DFT results

Within DFT-HSE06, Rb$_2$PbCd$_2$Se$_4$ in C2/m (pressurized to 6 GPa) is found to have a theoretical energy band gap of 1.9 eV.
When unstrained SnS (orthorhombic, Pnma) is measured, the band gap is 1.08 eV. Within DFT-HSE06, SnS in P2$_1$/m ((010) in-plane biaxial strain of +1.5%) is found to have a theoretical energy band gap of 0.8 eV.
Within r²SCAN+rVV10, C$_5$H$_8$Se$_3$ in C2/c (constrained to the C$_5$H$_8$Te$_3$ lattice) is found to have a theoretical smallest valence-to-conduction band gap at the same k-point of 2.010 eV.
Within DFT-PBEsol, KAsH$_4$ in C2 is found to have a K$_0$ of 12 GPa.
Within PBEsol+DMFT, Ti$_6$PdSn in P3 is found to have a theoretical energy band gap of 0.0 eV.
Within DFT-PBEsol, HfZr$_3$O$_8$ in P1 ((001) in-plane biaxial strain of +1.5%) is found to have a m$_h$* (harmonic average over directions) of 1.773 mₑ, an E$_{strained}$ − E$_{unstrained}$ of 6.277 meV per atom and an average of the two in-plane principal stresses (tension taken as positive) of 6.307 GPa.
Na2Mg2AsP in P-4m2 (on the lattice of Na2Cd2AsP) was studied in DFT-r2SCAN, where its m$_h$* (harmonic average over directions) equals 0.360 mₑ.
Al$_6$Se$_5$S in P3m1 (pressurized to 0.5 GPa) was studied in r²SCAN+D4, where its effective mass of electrons equals 0.47 mₑ.